Computed values

Compound & Symmetry & System & Theory & Remark & Activation energy of diffusion at a fixed vacancy concentration [eV] \\
\hline
V2N & P-31m & Fe migration by the vacancy mechanism, on V's site, paired with a vacancy of V & PBEsol on r2SCAN geometries & the same calculation in r2SCAN missed its lab check & 2.12 \\
ruthenium silicide (RuSi) & No. 221 & Ti diffusing by the vacancy mechanism, on Si's site, paired with a vacancy of Si & r2SCAN & this method missed its lab check & 4.04 \\
hafnium nitride (HfN) & No. 225 & Rh diffusing by the vacancy mechanism, on N's site, paired with a vacancy of N & PBEsol on r2SCAN geometries & the same calculation in r2SCAN missed its lab check & 3.30 \\
nickel silicide (NiSi$_2$) & No. 225 & Mo diffusing by the vacancy mechanism, on Ni's site, paired with a vacancy of Ni & r2SCAN & this method missed its lab check; an upper bound & 3.32 \\
PtAl$_2$ intermetallic & No. 225 & Rh diffusing by the vacancy mechanism, on Al's site, paired with a vacancy of Al & r2SCAN & this method missed its lab check & 1.23 \\
tungsten carbide (WC) & No. 187 & Fe diffusing by the vacancy mechanism, on C's site, paired with a vacancy of C & r2SCAN & this method missed its lab check; an upper bound; a lower path may be missing & 2.13 \\
NbAl$_3$ intermetallic & No. 139 & La diffusing by the vacancy mechanism, on Al's site, paired with a vacancy of Al & PBEsol on r2SCAN geometries & the same calculation in r2SCAN missed its lab check & 1.38 \\
iridium silicide (IrSi) & No. 62 & Os diffusing by the vacancy mechanism, on Ir's site, paired with a vacancy of Ir, axes b < a < c & PBEsol on r2SCAN geometries & the same calculation in r2SCAN missed its lab check; an upper bound & 3.06 \\
ScAl & Pm-3m & V migration by the vacancy mechanism, on Sc's site, paired with a vacancy of Sc & optB86b-vdW on r2SCAN geometries & the same calculation in r2SCAN missed its lab check; the whole cell distorts, so it may depend on the cell's size; an upper bound & 1.32 \\
niobium silicide (NbSi$_2$) & No. 180 & Hf diffusing by the vacancy mechanism, on Nb's site, paired with a vacancy of Nb & PBEsol on r2SCAN geometries & the same calculation in r2SCAN missed its lab check; an upper bound & 4.83 \\
tantalum carbide (TaC) & No. 225 & Be diffusing by the vacancy mechanism, on Ta's site, paired with a vacancy of Ta & RPBE on r2SCAN geometries & the same calculation in r2SCAN missed its lab check; the lowest pair isn't fully relaxed & 4.05 \\
RuTi intermetallic & No. 221 & Cr diffusing by the vacancy mechanism, on Ru's site, paired with a vacancy of Ru & optB86b-vdW on r2SCAN geometries & the same calculation in r2SCAN missed its lab check; an upper bound & 4.14 \\
zirconium silicide (ZrSi$_2$) & No. 63 & Ge diffusing by the vacancy mechanism, on Si's site, paired with a vacancy of Si, axes c < a < b & PBEsol on r2SCAN geometries & the same calculation in r2SCAN missed its lab check & 1.08 \\
TiAl$_3$ intermetallic & No. 139 & Cd diffusing by the vacancy mechanism, on Al's site, paired with a vacancy of Al & PBEsol on r2SCAN geometries & the same calculation in r2SCAN missed its lab check; an upper bound & 0.66 \\
molybdenum carbide (Mo$_2$C) & No. 60 & Ca diffusing by the vacancy mechanism, on Mo's site, paired with a vacancy of Mo, axes a < c < b & r2SCAN & this method missed its lab check & 2.37 \\
tantalum silicide (TaSi$_2$) & No. 180 & Os diffusing by the vacancy mechanism, on Ta's site, paired with a vacancy of Ta & PBEsol on r2SCAN geometries & the same calculation in r2SCAN missed its lab check; an upper bound & 5.52 \\
NiAl intermetallic & No. 221 & Sb diffusing by the vacancy mechanism, on Al's site, paired with a vacancy of Al & r2SCAN & this method missed its lab check; an upper bound & 1.68 \\
NbC & Fm-3m & Ir migration by the vacancy mechanism, on C's site, paired with a vacancy of C & RPBE on r2SCAN geometries & the same calculation in r2SCAN missed its lab check; the ideal crystal is unstable in this method & 2.44 \\
TaN & P-62m & Ge migration by the vacancy mechanism, on Ta's site, paired with a vacancy of Ta & optB86b-vdW on r2SCAN geometries & the same calculation in r2SCAN missed its lab check; may not be converged with the cell's size; a structure wasn't relaxed in its final electronic state & 4.40 \\
molybdenum nitride (MoN) & No. 62 & Sc diffusing by the vacancy mechanism, on Mo's site, paired with a vacancy of Mo, axes b < c < a & RPBE on r2SCAN geometries & the same calculation in r2SCAN missed its lab check; the perfect host can distort, which makes this less sure; a structure wasn't relaxed in its final electronic state & 2.42 \\
vanadium nitride (VN) & No. 187 & Ge diffusing by the vacancy mechanism, on N's site, paired with a vacancy of N & RPBE on r2SCAN geometries & the same calculation in r2SCAN missed its lab check; a structure wasn't relaxed in its final electronic state & 2.91 \\
niobium nitride (Nb$_2$N) & No. 162 & Rh diffusing by the vacancy mechanism, on Nb's site, paired with a vacancy of Nb & r2SCAN & this method missed its lab check & 2.50 \\
OsAl intermetallic & No. 221 & K diffusing by the vacancy mechanism, on Al's site, paired with a vacancy of Al & r2SCAN & this method missed its lab check & 2.15 \\
molybdenum silicide (Mo$_3$Si) & No. 223 & Ga diffusing by the vacancy mechanism, on Mo's site, paired with a vacancy of Mo & r2SCAN & this method missed its lab check; an upper bound & 1.78 \\
niobium nitride (Nb$_4$N$_3$) & No. 139 & Cr diffusing by the vacancy mechanism, on Nb's site, paired with a vacancy of Nb & PBEsol on r2SCAN geometries & the same calculation in r2SCAN missed its lab check & 3.05 \\
hafnium boride (HfB$_2$) & No. 191 & Mg diffusing by the vacancy mechanism, on Hf's site, paired with a vacancy of Hf & PBEsol on r2SCAN geometries & the same calculation in r2SCAN missed its lab check; may not be converged with the cell's size & 6.24 \\
Mo$_3$Al intermetallic & No. 223 & Bi diffusing by the vacancy mechanism, on Mo's site, paired with a vacancy of Mo & r2SCAN & this method missed its lab check; an upper bound & 2.08 \\
Ni2Si & Pnma & La migration by the vacancy mechanism, on Ni's site, paired with a vacancy of Ni, axes b < a < c & PBEsol on r2SCAN geometries & the same calculation in r2SCAN missed its lab check; the whole cell distorts, so it may depend on the cell's size & 0.85 \\
rhodium silicide (RhSi) & No. 62 & Sb diffusing by the vacancy mechanism, on Si's site, paired with a vacancy of Si, axes b < a < c & optB86b-vdW on r2SCAN geometries & the same calculation in r2SCAN missed its lab check & 1.11 \\
WSi2 & I4/mmm & Sb migration by the vacancy mechanism, on Si's site, paired with a vacancy of Si & r2SCAN & this method missed its lab check; may not be converged with the cell's size & -0.03 \\
titanium nitride (TiN) & No. 225 & Ca diffusing by the vacancy mechanism, on Ti's site, paired with a vacancy of Ti & RPBE on r2SCAN geometries & the same calculation in r2SCAN missed its lab check & 3.33 \\
nickel silicide (Ni$_3$Si) & No. 221 & Sn diffusing by the vacancy mechanism, starting from Sn on Ni's site and a vacancy of Ni, whose lowest pair has Sn moved to Si's site & PBEsol on r2SCAN geometries & the same calculation in r2SCAN missed its lab check; an upper bound & 0.72 \\